Compound & Space group & Case & Method & Result \\
\hline
ZnInGaO$_{4}$ (indium gallium zinc oxide) & R3m & Mg$_\text{In}$ center, ordered approximant, net defect charge +1 e & r²SCAN & distance from Mg to O (the 6th nearest O) 2.19 Å; stretching force constant between Mg and O (the 6th nearest O) 0.4 eV/Å² \\
m-zirconia & - & Mg$_\text{Zr}$ center, in the q = -2 charge state & GGA-PBEsol & distance from Mg to O (the 7th nearest O) 2.46 Å; stretching force constant between Mg and O (the 7th nearest O) -1.5 eV/Å² \\